In2O3 (Ia-3) with S on 1.04% of the O sites (4.8×10²⁰ cm⁻³), periodic array of neutral dopants, at the undoped r2SCAN lattice, no spin-orbit coupling; DFT-r2SCAN (remark: not checked against measurements); computed center of gravity of the in-gap impurity band relative to the valence-band maximum: 0.31 eV; computed onset of the in-gap impurity band (VBM set to zero): 0.21 eV; computed E_max(in-gap impurity band) − E_v: 0.41 eV; degree of filling of the impurity band in the forbidden gap: 100 %; weight of the in-gap impurity states on the S site: 23 %; proportion of the impurity-induced gap states on the sulfur atom's nearest neighbours: 7 %
hexagonal 2H-MoTe2 (P63/mmc) with Mo sites 4.17% occupied by Os (5.4×10²⁰ dopants/cm³), layered bulk, q = 0 dopants in a periodic supercell, cell fixed at the host r2SCAN+rVV10 lattice, dopant site mm2, spin-orbit coupling not included; LAK on r2SCAN+rVV10 geometries (remark: not checked against measurements); computed center of gravity of the in-gap impurity band relative to the valence-band maximum: 0.37 eV; computed onset of the in-gap impurity band (VBM set to zero): 0.26 eV; computed E_max(in-gap impurity band) − E_v: 0.44 eV; degree of filling of the impurity band in the forbidden gap: 100 %; weight of the in-gap impurity states on the Os site: 15 %; proportion of the impurity-induced gap states on the osmium atom's nearest neighbours: 8 %
4H-SiC (P63mc) at a substitutional Se doping level of 7.6×10²⁰/cm³ (1.56% of C lattice sites), neutral periodic dopants at a hexagonal site (4 Si neighbours), undoped r2SCAN lattice, m site symmetry, no spin-orbit; TASK on r2SCAN geometries (remark: not checked against measurements; another form is close in energy, and other methods may prefer it); computed center of gravity of the in-gap impurity band relative to the valence-band maximum: 2.21 eV; computed onset of the in-gap impurity band (VBM set to zero): 1.87 eV; computed E_max(in-gap impurity band) − E_v: 2.35 eV; degree of filling of the impurity band in the forbidden gap: 100 %; weight of the in-gap impurity states on the Se site: 3 %; proportion of the impurity-induced gap states on the selenium atom's nearest neighbours: 25 %
Cl-doped InAs (F-43m, 6.25% of As sites substituted, 1.1×10²¹ cm⁻³), periodic array of neutral dopants, at the undoped r2SCAN+rVV10 lattice, site symmetry mm2, no spin-orbit coupling; TASK on r2SCAN geometries (remark: not checked against measurements; the host is distorted throughout the cell); computed center of gravity of the in-gap impurity band relative to the valence-band maximum: 0.07 eV; computed onset of the in-gap impurity band (VBM set to zero): -0.16 eV; computed E_max(in-gap impurity band) − E_v: 0.20 eV; degree of filling of the impurity band in the forbidden gap: 100 %; weight of the in-gap impurity states on the Cl site: 7 %; proportion of the impurity-induced gap states on the chlorine atom's nearest neighbours: 30 %
Sb-doped CdTe (F-43m, 2.3×10²⁰ cm⁻³, 1.56% of Te sites substituted), ordered neutral dopants, r2SCAN+rVV10 lattice parameters of the pristine host, spin-orbit coupling neglected; LAK on r2SCAN geometries (remark: not checked against measurements; its carriers are neither clearly free nor bound; the valence band edge is ill-defined); computed center of gravity of the in-gap impurity band relative to the valence-band maximum: 0.06 eV; computed onset of the in-gap impurity band (VBM set to zero): 0.03 eV; computed E_max(in-gap impurity band) − E_v: 0.12 eV; degree of filling of the impurity band in the forbidden gap: 72 %; weight of the in-gap impurity states on the Sb site: 19 %; proportion of the impurity-induced gap states on the antimony atom's nearest neighbours: 10 %
1.56 at.% O-substituted Ge (Fd-3m, impurity density 6.8×10²⁰ cm⁻³), periodic array of neutral dopants, at the undoped r2SCAN lattice, site symmetry mm2, no spin-orbit coupling, conduction band edge taken at L; DFT-r2SCAN (remark: not checked against measurements; another form is close in energy, and other methods may prefer it; its carriers are neither clearly free nor bound; the valence band edge is ill-defined); computed center of gravity of the in-gap impurity band relative to the valence-band maximum: 0.12 eV; computed onset of the in-gap impurity band (VBM set to zero): -0.17 eV; computed E_max(in-gap impurity band) − E_v: 0.42 eV; degree of filling of the impurity band in the forbidden gap: 3 %; weight of the in-gap impurity states on the O site: 3 %; proportion of the impurity-induced gap states on the oxygen atom's nearest neighbours: 36 %
ZnO (P63mc) with Pb on 6.25% of the Zn sites (2.6×10²¹ cm⁻³), periodic array of neutral dopants, at the undoped r2SCAN lattice, no spin-orbit coupling; DFT-r2SCAN (remark: not checked against measurements); computed center of gravity of the in-gap impurity band relative to the valence-band maximum: 0.52 eV; computed onset of the in-gap impurity band (VBM set to zero): 0.00 eV; computed E_max(in-gap impurity band) − E_v: 0.71 eV; degree of filling of the impurity band in the forbidden gap: 100 %; weight of the in-gap impurity states on the Pb site: 21 %; proportion of the impurity-induced gap states on the lead atom's nearest neighbours: 54 %